crystal & system & method & remark & change in initial-state Al 2p binding energy caused by the defect at one atom 2.5 Å from its centre [eV] & change in O 1s binding energy on introducing the defect (initial-state model, 2-atom average at 2.6 Å from the defect centre) [eV] & defect-induced Al 2p core-level binding energy shift (initial-state approximation, single atom at 2.8 Å from the defect centre, lower-valued of 2 groups there) [eV] & defect-induced chemical shift of the aluminum 2p binding energy (initial state, one atom, higher-valued of 2 environments at 2.8 Å from the defect centre) [eV] & change in initial-state Al 2p binding energy caused by the defect at one atom 3.0 Å from its centre [eV] & change in initial-state Al 2p binding energy caused by the defect at one atom 3.2 Å from its centre [eV] \\
\hline
Al2O3 on Al0.25Ga0.75N(0001) & interstitial H (charge -1; 3.4 Å into the amorphous Al2O3 from the interface at the Ga face (0001) of Al0.25Ga0.75N; nearest its centre are H at 0.0 Å, Al at 1.6 Å and Al at 1.7 Å) in a stack & PBEsol on HSE06 geometries & atoms' shifts narrowly missed their lab check; one small model of the interface; the glass has partly ordered & -0.13 & 0.04 & -0.25 & -0.13 & -0.36 & -0.22 \\